Within r2SCAN+rVV10 on r2SCAN geometries, an extra Mo atom in amorphous Ga2O3 (charge +3, Fermi level at mid-gap, mean over cells' lowest sites) (remark: not checked against measurements; a learned potential made the glass) is found to have a formation energy with μ_Mo = E(bulk Mo) of -2.26 eV and an E_sol (ref. free Mo atom) of -8.25 eV.